Q: What does r²SCAN molecular dynamics give for one impact of a neutral 25 eV Xe atom on Cl/Si(100) at a coverage of 10.2 atoms/nm² (starting from the clean p(2×2) buckled-dimer surface) (normal incidence at 0 K, aimed 0.1 Å off the highest Si, the path missing an Cl 1.0 Å above the top by 1.85 Å and a top-level Si by 0.10 Å, z measured downward from the host's highest atom, negative above it) (remark: one trajectory, not a mean)?
A: The projectile depth d(t = 69.9 fs) is -1.42 Å, the projectile depth d(t = 111.8 fs) is -1.02 Å, the projectile depth d(t = 195.8 fs) is -0.70 Å, the projectile depth d(t = 279.8 fs) is -0.64 Å, the projectile depth d(t = 405.8 fs) is -1.81 Å and the projectile depth d(t = 489.8 fs) is -2.98 Å.

Q: What does r²SCAN molecular dynamics give for one impact of a neutral 75 eV Ar atom on uncovered W(110) substrate (0° off normal, aimed 0.1 Å from the center of the most open top-layer hollow, initial line of flight 1.57 and 1.73 Å from two top W atoms, T_sub = 0 K, depth w.r.t. the uppermost host atom (+ below, − above)) (remark: one trajectory, not a mean)?
A: The projectile depth d(t = 0.7 fs) is -3.97 Å, the projectile depth d(t = 4.1 fs) is -3.32 Å, the projectile depth d(t = 7.5 fs) is -2.67 Å, the projectile depth d(t = 11 fs) is -2.02 Å, the projectile depth d(t = 14.4 fs) is -1.37 Å and the projectile depth d(t = 18.1 fs) is -0.73 Å.